First-principles data

| Crystal | System | Method | Remark | Thermodynamic threshold energy at 0 K [eV] |
|---|---|---|---|---|
| reaction FNO$_2$(g) + e⁻ → FNO⁺(g, loosely bound complex) + O(g) + 2e⁻ | - | PBE0-D3(BJ)//ωB97X-D3(BJ) | not checked against measurements | 15.17 |
| gas-phase dissociative electron attachment e⁻ + SiMe3(iPr) → SiMe2(iPr) + CH3⁻ | - | B2GP-PLYP-D3(BJ)//ωB97X-D3(BJ) | not checked against measurements | 3.90 |
| the gas-phase dissociative electron attachment e⁻ + GaH2(OEt) → GaH2⁻ + OEt | - | B2GP-PLYP-D3(BJ)//ωB97X-D3(BJ) | not checked against measurements; a structure keeps a stray imaginary mode | 3.01 |
| the gas-phase dissociative ionization e⁻ + BH2(PH3) → BH2⁺ + PH3 + 2 e⁻ | - | CCSD(T)//ωB97X-D3(BJ) | not checked against measurements | 9.68 |
| gas-phase dissociative electron attachment e⁻ + NHiPr → MeCH=NH + CH3⁻ | parent molecule: isopropylaminyl radical | ωB97M-V//ωB97X-D3(BJ) | not checked against measurements | 0.65 |
| loss of F⁻ from CH$_2$FCF$_2$ on gas-phase electron attachment to leave neutral CH$_2$FCF | parent molecule: 1,1,2-trifluoroethyl radical | r2SCAN-D4//ωB97X-D3(BJ) | not checked against measurements | 1.62 |
| gas-phase dissociative ionization e⁻ + TiCpBr → TiBr⁺ + Cp + 2 e⁻ | - | CCSD(T)//ωB97X-D3(BJ) | not checked against measurements | 11.90 |
| gas-phase dissociative electron attachment e⁻ + VO(OMe)2 → V(OMe)2 + O⁻ | - | B2GP-PLYP-D3(BJ)//ωB97X-D3(BJ) | not checked against measurements | 4.90 |
| the gas-phase dissociative ionization e⁻ + SiN → Si + N⁺ + 2 e⁻ | parent molecule: silicon mononitride | PBE0-D3(BJ)//ωB97X-D3(BJ) | not checked against measurements | 19.10 |
| gas-phase dissociative ionization e⁻ + Rh(hfac)(cod) → Rh(hfac) + cod⁺ + 2 e⁻ | cod: 1,5-cyclooctadiene, hfac: hexafluoroacetylacetonato | PBE0-D3(BJ)//ωB97X-D3(BJ) | not checked against measurements; a ground state's spin is unsure | 12.17 |
| gas-phase ion-pair formation e⁻ + Mo(iPr)Cl5 → MoCl5⁻ + iPr⁺ + e⁻ | - | r2SCAN-D4//ωB97X-D3(BJ) | not checked against measurements | 3.99 |
| gas-phase dissociative electron attachment e⁻ + Hhfac → CF3C(O)CHC(CF2)OH + F⁻ | parent molecule: hexafluoroacetylacetone (enol) | B2GP-PLYP-D3(BJ)//ωB97X-D3(BJ) | not checked against measurements | 1.46 |
| gas-phase ion-pair formation e⁻ + InH2Ph → InH2⁺ + Ph⁻ + e⁻ | - | CCSD(T)//ωB97X-D3(BJ) | not checked against measurements | 8.82 |
| the gas-phase dissociative ionization e⁻ + C2H3Cl → C2H3 + Cl⁺ + 2 e⁻ | parent molecule: chloroethylene | B2GP-PLYP-D3(BJ)//ωB97X-D3(BJ) | this method's mean absolute error is over its lab check's limit | 16.85 |
| gas-phase dissociative ionization e⁻ + AlH2(NMe2) → AlH2 + NMe2⁺ + 2 e⁻ | - | CCSD(T)//ωB97X-D3(BJ) | not checked against measurements; a ground state's spin is unsure; the ion is taken intact, though it has a lower isomer | 13.07 |
| the gas-phase ion-pair formation e⁻ + GaH3(CO) → GaH2(CO)⁺ + H⁻ + e⁻ | - | B2GP-PLYP-D3(BJ)//ωB97X-D3(BJ) | not checked against measurements | 9.34 |
| gas-phase electron-impact dissociative ionization e + TeOF$_3$ → TeF$_3$⁺ + O + 2e | - | CCSD(T)//ωB97X-D3(BJ) | not checked against measurements | 11.31 |
| the gas-phase dissociative ionization e⁻ + La(OH)3 → La(OH)2⁺ + OH + 2 e⁻ | - | B2GP-PLYP-D3(BJ)//ωB97X-D3(BJ) | not checked against measurements | 10.15 |
| gas-phase ion-pair formation e⁻ + BH(NHMe)2 → B(NHMe)2⁺ + H⁻ + e⁻ | - | CCSD(T)//ωB97X-D3(BJ) | not checked against measurements | 9.23 |
| gas-phase dissociative ionization e⁻ + MgCl(OiPr) → MgCl + OiPr⁺ (rearranged) + 2 e⁻ | - | CCSD(T)//ωB97X-D3(BJ) | not checked against measurements | 9.91 |
| gas-phase DEA channel GaF(OH)$_2$ + e⁻ → GaF(OH)⁻ + OH | - | ωB97M-V//ωB97X-D3(BJ) | not checked against measurements | 1.71 |
| the gas-phase dissociative electron attachment e⁻ + SiF(OMe)3 → SiF(OMe)2⁻ + OCH3 | - | ωB97M-V//ωB97X-D3(BJ) | not checked against measurements | 3.52 |
| the gas-phase dissociative ionization e⁻ + WCl5(SMe) → WCl5⁺ + SMe + 2 e⁻ | - | ωB97M-V//ωB97X-D3(BJ) | not checked against measurements | 9.96 |
| gas-phase dissociative electron attachment e⁻ + LaCp → La⁻ + Cp | - | r2SCAN-D4//ωB97X-D3(BJ) | not checked against measurements; a ground state's spin is unsure; an atom's spin-orbit lowering may be too small | 3.57 |